{"compound": "protonolysis reaction Ta(CH3O)Cl4(g) + CH3OH(g) → Ta(CH3O)2Cl3(g) + HCl(g)", "method": "ωB97X-D3(BJ)", "singlet TS entropy relative to isolated reactants (T = 298 K, p = 1 bar) [J/(mol K)]": -171.7, "zero-point energy of the singlet transition state relative to the separated reactants [kJ/mol]": -7.2}
{"compound": "wurtzite ZnO", "space_group": "P63mc", "system": "Zn-site Ru (RuZn), net spin 1 μB at charge +3 and 0 μB at charge +2", "method": "DD-r²SCAN", "(+3/+2) thermodynamic transition level above the valence band edge [eV]": 0.60, "(+3/+2) thermodynamic transition level below the conduction band edge [eV]": 2.75}